Formula & Symmetry & System & Theory & Electronic density of states near the Fermi level (within about 0.4 eV) [states/eV per atom] \\
\hline
WIrRh2 & Amm2 & neutral Rh vacancy (site 3 of 3), 32-atom cell & r2SCAN+SOC & 0.612 \\
CuAl2-type Ta$_{2}$Ni & - & Al dopant on a Ni site, sublattice concentration 1/8 & PBEsol & 0.913 \\
Ge$_{8}$Si$_{5}$C$_{3}$ & #8 & As dopant on a Si site (site 1 of 5), sublattice concentration 1/15 & BEEF-vdW & 0.158 \\
Ba$_{3}$Zn$_{4}$Si$_{4}$ & #71 & neutral Si antisite on the Zn site (4-fold site), supercell of 33 atoms & optPBE-vdW & 0.375 \\
La$_{4}$Au$_{2}$Ag$_{3}$ & #164 & neutral Ag vacancy defect (11-fold site), supercell of 36 atoms & PBEsol & 0.797 \\
PtPd$_{3}$Ni$_{4}$Si$_{8}$ & #6 & neutral Pd vacancy defect (site 1 of 3), supercell of 32 atoms & PBEsol & 0.282 \\
Ca4LaY3Te8 & R-3m & Se substituting for Te (next to 3 Ca, 1 La and 2 Y), 1 in 16 & PBEsol & 0.425 \\
Zr$_{4}$NbC$_{5}$ & #139 & W dopant on a Nb site, sublattice concentration 1/5 & HSE06 & 0.180 \\